DFT results

With r²SCAN, we obtain for LaScCr₂O₆ [R3] (pressure: 5 GPa) a calculated energy gap of 2.50 eV. With GGA-PBEsol, we obtain for AuAg₃In [R3m] (ε_biax = +1.5% in the (0001) plane, all other strains zero) a calculated energy gap of 0.00 eV. With WC, we obtain for W₂SiGe [C2/m] a calculated energy gap of 0.00 eV. With rev-vdW-DF2, we obtain for KNbO₃ (potassium niobate) [Pm3̄m] (-0.8% [111] uniaxial strain) a calculated energy gap of 1.41 eV. Calculations on ScMo₂Cr [P2/m] (under biaxial strain of -2% in the (100) plane) with GGA-PBEsol yield a calculated energy gap of 0.00 eV. With WC, we obtain for chalcopyrite MgSnAs2 [I-42d] a calculated energy gap of 0.41 eV. Calculations on α-beryllium chloride with HSE03 yield a calculated energy gap of 7.64 eV. Calculations on Sn₂ZnO₃ [C2/m] with GGA-PBEsol yield a calculated energy gap of 1.31 eV. Calculations on ScB₂N₃ [Amm2] (constrained to the AlB₂N₃ lattice) with GLLB-SC yield a calculated energy gap of 2.86 eV. Calculations on 3C-SiC [F-43m] (-2% biaxial strain in the (001) plane) with HSE06@PBE yield a calculated energy gap of 2.06 eV. Experimentally, unstrained SiC (3C, F-43m) has a band gap of 2.2 eV (bulk). Calculations on HgGaSeTe [P-6m2] with AM05 yield a calculated energy gap of 0.00 eV. Calculations on antifluorite dipotassium oxide [Fm3̄m] (-1.6% [111] uniaxial strain) with AM05 yield a calculated energy gap of 2.04 eV.